DFT results

Compound; Space group; Case; Functional; Remark; Result
NO2; P-1; under 2 GPa; HSE06+D3; -; distance from oxygen to the furthest atom in its first coordination sphere 1.188 Å
LiBaSF; P4/nmm; -; HLE16; -; me* 0.91 m_0
AgBiF4; P4/mmm; -; PET-OMAD-S (machine-learned potential); without LO-TO splitting; ω_max(Γ) 364 cm^-1
AgSO4; P-1; +1.5% (010) biaxial strain; TM; -; average DOS within approximately ±0.4 eV of the Fermi level 0.318 states/eV per atom
TlSbF4; C2; -; SevenNet-l3i5 (machine-learned potential); doubtful: it relaxed to a cell whose proportions differ from the given one's by over 8%; "Voigt–Reuss–Hill shear modulus 2.78 GPa; Young's modulus (Voigt–Reuss–Hill average) 6.97 GPa; Hill-averaged Poisson ratio 0.252; aggregate compressional wave velocity VP 1.288 km s⁻¹; vt (polycrystal) 0.742 km s⁻¹; Debye temperature (elastic) 87.52 K"
Mg4Au2In; R-3m; -; PET-MAD-S 1.6 (machine-learned potential); without LO-TO splitting; ω_max(Γ) 277 cm^-1
ZnHg3S4; Amm2; -; r²SCAN; without LO-TO splitting; ω_max(Γ) 303 cm^-1
In3Au4Sn; Im-3m; on the lattice of Mg3Au4Sn; OFR2; -; average DOS within approximately ±0.2 eV of the Fermi level 0.369 states/eV per atom
CdI2-type VI2; -; +3% uniaxial strain parallel to [1-100]; LDA; without LO-TO splitting; ω_max(Γ) 207 cm^-1
Al6Si5; R-3c; -; MS-B86bl; -; volume per atom 19 Å³ per atom
Cu2ZnSnSeTe3; Cm; +3% (001) biaxial strain; HSE; doubtful; computed Eg 0.4 eV
MgZnPoTe; Cc; -; r²SCAN; -; εs 10
ZrZn2Ga; I4/mmm; same cell size and shape as ZrAu2Ga; r²SCAN+SOC; -; computed Eg 0.0 eV
Lu4Au3Li; P4/mmm; -; HSE; -; wavenumber of the lowest-lying optical phonon at the Brillouin zone centre (negative if imaginary) 37.04 cm^-1
Ag2Cu; I4/mcm; -; GGA-PBEsol; -; heat of formation 0.1 eV per atom
SrYPt2Zn; F222; -; HSE; -; "average DOS within approximately ±0.4 eV of the Fermi level 0.423 states/eV per atom; largest normal-mode wavenumber at the simulation cell's Brillouin-zone center 204.8 cm^-1"